First-principles data

According to r2SCAN, the (100) surface plane of tetragonal BaAu3Ge in P4/nmm, #129 (BaAuGe-terminated, with 2 Au beneath and, on the other side, terminated by 2 Au, with BaAuGe beneath) has a mean surface energy γ of 0.64 J/m2 and a directionally averaged mean tensile surface stress f of 0.9 N/m.

At the r2SCAN level, the (001) surface plane of tetragonal Sr2AuAl7 in P4mm, #99 (Al-terminated, with 2 Al and Au beneath and, on the other side, Sr-terminated, with Al beneath) shows a mean surface energy γ of 1.13 J/m2 and a directionally averaged mean tensile surface stress f of 0.1 N/m.

At the r2SCAN level, the (110) surface plane of orthorhombic SrZn2 in Imma, #74 (Sr-terminated, with Zn beneath and, on the other side, Zn-terminated, with Zn beneath) shows a mean surface energy γ of 0.86 J/m2 and a directionally averaged mean tensile surface stress f of 0.2 N/m.

According to r2SCAN, the (100) surface of Sc3Pt2Au in P4/mmm (ending in Pt2Au over 3 Sc and, on the other side, ending in 3 Sc over Pt2Au) has a mean surface energy γ of 1.74 J/m2 and a directionally averaged mean tensile surface stress f of 0.8 N/m.

At the r2SCAN level, the (01-12) surface plane of rhombohedral SmAu3Al7 in R-3c, #167 (Au-terminated, with Al beneath and, on the other side, Al-terminated, with Al and AuAl beneath) shows a mean surface energy γ of 1.37 J/m2 and a directionally averaged mean tensile surface stress f of 1.1 N/m.

At the r2SCAN+rVV10 level, the (210) surface plane of cubic Cd7ZnTe8 in F-43m, #216 (terminated by half a layer of Cd, with Te beneath) shows a mean surface energy γ of 0.57 J/m2, an offset of occupied surface levels above the VB edge of 0.71 eV and a directionally averaged mean tensile surface stress f of 0.2 N/m.

At the r2SCAN level, the (100) surface of AlCr2Se4 in Fd-3m (ending in Cr2Se4 over Al and, on the other side, ending in Al over Cr2Se4) shows a mean surface energy γ of 0.62 J/m2 and a directionally averaged mean tensile surface stress f of 1.7 N/m.

According to r2SCAN, the (110) surface plane of cubic Mn23C6 in Fm-3m, #225 (terminated by 5 Mn, with 2 C beneath and, on the other side, Mn9C2-terminated, with 5 Mn and C beneath) has a mean surface energy γ of 1.92 J/m2 and a directionally averaged mean tensile surface stress f of 0.7 N/m.

According to r2SCAN, the (100) surface plane of Co2CrGa Heusler alloy (terminated by 2 Co, with CrGa beneath and, on the other side, CrGa-terminated, with 2 Co beneath) has a mean surface energy γ of 2.53 J/m2 and a directionally averaged mean tensile surface stress f of 1.7 N/m.

According to r2SCAN, the (0001) surface plane of hexagonal ThNiIn in P-62m, #189 (Th3Ni-terminated, with Ni2In3 beneath and, on the other side, Ni2In3-terminated, with Th3Ni beneath) has a mean surface energy γ of 1.55 J/m2 and a directionally averaged mean tensile surface stress f of 2.2 N/m.

According to r2SCAN, the (010) surface plane of orthorhombic CaHfO3 (O-terminated, with Hf beneath and, on the other side, CaO-terminated, with O beneath) has a mean surface energy γ of 1.38 J/m2, an offset of occupied surface levels above the VB edge of 0.72 eV, an unoccupied surface-state position below the conduction band edge of 0.88 eV and a directionally averaged mean tensile surface stress f of 0.4 N/m.

According to r2SCAN, the (001) surface plane of tetragonal Hf2Pd2InSb in I-42d, #122 (terminated by 2 Pd, with Hf2InSb beneath and, on the other side, Hf2InSb-terminated, with 2 Pd beneath) has a mean surface energy γ of 1.79 J/m2 and a directionally averaged mean tensile surface stress f of 1.9 N/m.

According to r2SCAN, the (100) surface plane of cubic V6CoGa in Pm-3, #200 (terminated by half a layer of V, with V2Co beneath and, on the other side, terminated by half a layer of V, with V2Ga beneath) has a mean surface energy γ of 2.77 J/m2 and a directionally averaged mean tensile surface stress f of 2.7 N/m.

According to r2SCAN, the (101) surface plane of tetragonal Hf2Co2Ir2GaAl in P-4m2, #115 (terminated by half a layer of Co, with GaAl beneath and, on the other side, terminated by half a layer of Co, with 2 Hf beneath) has a mean surface energy γ of 2.32 J/m2 and a directionally averaged mean tensile surface stress f of 1.8 N/m.

At the r2SCAN level, the (01-11) surface plane of trigonal Sr3RhTi2O9 in P-3m1, #164 (RhTi2O6-terminated, with Sr3O3 beneath and, on the other side, Sr3O3-terminated, with RhTi2O6 beneath) shows a mean surface energy γ of 1.27 J/m2 and a directionally averaged mean tensile surface stress f of 2.1 N/m.

At the r2SCAN level, the (130) surface plane of orthorhombic Rh8Zn5B4 in Cmmm, #65 (Zn-terminated, with Rh beneath and, on the other side, Zn-terminated, with B beneath) shows a mean surface energy γ of 1.88 J/m2 and a directionally averaged mean tensile surface stress f of 1.5 N/m.

At the r2SCAN+rVV10 level, the (101) surface plane of tetragonal DyScSb in P4/nmm, #129 (Dy-terminated, with Dy beneath and, on the other side, Sc-terminated, with Sb beneath) shows a mean surface energy γ of 1.49 J/m2 and a directionally averaged mean tensile surface stress f of 0.8 N/m.

At the r2SCAN level, the (111) surface plane of antiperovskite Yb3SnO (O-terminated, with Yb3Sn beneath and, on the other side, Yb3Sn-terminated, with O beneath) shows a mean surface energy γ of 1.16 J/m2 and a directionally averaged mean tensile surface stress f of 0.3 N/m.

According to r2SCAN, the (0001) surface plane of hexagonal LaRu3Si2 in P6/mmm, #191 (terminated by 3 Ru, with LaSi2 beneath and, on the other side, LaSi2-terminated, with 3 Ru beneath) has a mean surface energy γ of 2.40 J/m2 and a directionally averaged mean tensile surface stress f of 2.9 N/m.

According to r2SCAN, the (100) surface of Zr2Co6B in Fm-3m (ending in half a plane of Co over 2 Zr and, on the other side, ending in half a plane of Co over Co4B) has a mean surface energy γ of 2.59 J/m2 and a directionally averaged mean tensile surface stress f of 1.9 N/m.

According to r2SCAN, the (10-11) surface plane of alpha-AlAsO4 (terminated by half a layer of Al, with AlO beneath) has a mean surface energy γ of 1.08 J/m2, an offset of occupied surface levels above the VB edge of 1.48 eV, an unoccupied surface-state position below the conduction band edge of 0.17 eV and a directionally averaged mean tensile surface stress f of 0.7 N/m.

According to r2SCAN+rVV10, the (101) surface plane of orthorhombic Sr11InSb9 in Iba2, #45 (Sr-terminated, with half a layer of Sb and Sb beneath and, on the other side, terminated by half a layer of Sb, with Sr, In, Sb, Sb, Sr, Sr, SrSb, Sr, 2 Sr, SrSb, Sb, Sr, Sr, Sb, Sb, 2 Sb and Sr beneath) has a mean surface energy γ of 0.84 J/m2 and a directionally averaged mean tensile surface stress f of 0.5 N/m.

At the r2SCAN level, the (10-11) surface plane of rhombohedral Zr2VMo3 in R-3m, #166 (VMo2-terminated, with Zr beneath and, on the other side, Zr-terminated, with Mo beneath) shows a mean surface energy γ of 2.75 J/m2 and a directionally averaged mean tensile surface stress f of 2.2 N/m.

At the r2SCAN level, the (111) surface of MoZn6 in Fm-3m (ending in 3 Zn over MoZn3 and, on the other side, ending in MoZn3 over 3 Zn) shows a mean surface energy γ of 1.27 J/m2 and a directionally averaged mean tensile surface stress f of 0.9 N/m.

According to r2SCAN, the (101) surface plane of chalcopyrite ZnSnN2 (terminated by half a layer of Zn, with N and Zn beneath and, on the other side, terminated by half a layer of Zn, with N and Sn beneath) has a mean surface energy γ of 2.11 J/m2 and a directionally averaged mean tensile surface stress f of -0.4 N/m.

According to r2SCAN, the (11-1) surface plane of monoclinic Be2Sn2AsP3 in C2, #5 (P-terminated, with Be beneath and, on the other side, P-terminated, with BeSn beneath) has a mean surface energy γ of 0.96 J/m2, an unoccupied surface-state position below the conduction band edge of 0.49 eV and a directionally averaged mean tensile surface stress f of 0.5 N/m.

According to r2SCAN, the (0001) surface plane of hexagonal ErAgPb in P-62m, #189 (Ag3Pb2-terminated, with Er3Pb beneath and, on the other side, Er3Pb-terminated, with Ag3Pb2 beneath) has a mean surface energy γ of 1.23 J/m2 and a directionally averaged mean tensile surface stress f of 1.5 N/m.

According to r2SCAN, the (011) surface plane of YbBCO (Ba2YbCu3O7) (terminated by half a layer of Ba, with Cu beneath and, on the other side, terminated by half a layer of Ba, with O beneath) has a mean surface energy γ of 1.13 J/m2 and a directionally averaged mean tensile surface stress f of 1.7 N/m.

According to r2SCAN, the (100) surface plane of orthorhombic La2NiIrZn4 in Amm2, #38 (Zn-terminated, with LaNi beneath and, on the other side, Zn-terminated, with LaIr beneath) has a mean surface energy γ of 1.14 J/m2 and a directionally averaged mean tensile surface stress f of 0.7 N/m.

At the r2SCAN level, the (110) surface plane of orthorhombic Hf2AlSi2 in Immm, #71 (Al-terminated, with Si beneath and, on the other side, Si-terminated, with 2 Hf beneath) shows a mean surface energy γ of 1.50 J/m2 and a directionally averaged mean tensile surface stress f of 2.0 N/m.

At the r2SCAN level, the (100) surface plane of tetragonal CaAuGa6 in P4/mmm, #123 (terminated by 4 Ga, with CaAuGa2 beneath and, on the other side, CaAuGa2-terminated, with 4 Ga beneath) shows a mean surface energy γ of 0.72 J/m2 and a directionally averaged mean tensile surface stress f of 2.5 N/m.

According to r2SCAN, the (100) surface plane of monoclinic NiTi4S8 in C2/m, #12 (terminated by 2 S, with Ti beneath and, on the other side, S-terminated, with S and NiTi2 beneath) has a mean surface energy γ of 0.40 J/m2 and a directionally averaged mean tensile surface stress f of -0.2 N/m.